| compound | system | theory | remark | E$_a$ from the adsorbed reactant [eV] |
|---|---|---|---|---|
| the reaction Ir(C2H4)2(acac)* → Ir(CH3C(O)CC(CH3)O)(C2H4)2* + H* on Ir(111) precovered with 11.2 Al per nm² | 1.61 nm² cell, acac: acetylacetonate | optB88-vdW//rev-vdW-DF2 | the same calculation in rev-vdW-DF2 missed its lab check on clean surfaces' barriers; the surface itself rearranges; an adsorbed state may be short-lived; the barrier may be too high, as the path starts above the reactants' lowest state; the search may have missed a lower arrangement of the layer | 1.96 |